First-principles data

| Formula | Case | Theory | Remark | Minimum energy thermochemically required for the reaction at 0 K [eV] |
|---|---|---|---|---|
| the gas-phase dissociative electron attachment e⁻ + MoO2Cl(NEtMe) → MoO2(NEtMe) + Cl⁻ | - | ωB97M-V//ωB97X-D3(BJ) | not checked against measurements | 0.66 |
| Ti(OH)2 + O⁻ channel of DEA to gaseous TiO(OH)2 | - | CCSD(T)//ωB97X-D3(BJ) | not checked against measurements; some of this molecule's thresholds have a large triples correction | 5.67 |
| reaction AsH2(NCO)(g) + e⁻ → AsH(NCO)⁺(g) + H(g) + 2e⁻ | - | r2SCAN-D4//ωB97X-D3(BJ) | not checked against measurements | 11.49 |
| gas-phase dissociative electron attachment e⁻ + Nb(NtBu)(NEt2)3 → Nb(NtBu)(NEt2)2 + NEt2⁻ | - | PBE0-D3(BJ)//ωB97X-D3(BJ) | not checked against measurements | 2.89 |
| dissociative electron attachment to gas-phase FeF3 yielding FeF2⁻ + F | - | r2SCAN-D4//ωB97X-D3(BJ) | not checked against measurements | 2.41 |
| O2CH + H⁻ channel of DEA to gaseous HCOOH | parent molecule: formic acid | PBE0-D3(BJ)//ωB97X-D3(BJ) | not checked against measurements | 3.96 |
| gas-phase dissociative electron attachment e⁻ + CoCl2(tmeda) → CoCl(tmeda) + Cl⁻ | tmeda: tetramethylethylenediamine | B2GP-PLYP-D3(BJ)//ωB97X-D3(BJ) | not checked against measurements | 0.48 |
| gas-phase DEA pathway from TeBr(NH2) to the fragment anion NH2⁻ and its neutral counterpart TeBr | - | B2GP-PLYP-D3(BJ)//ωB97X-D3(BJ) | not checked against measurements | 1.61 |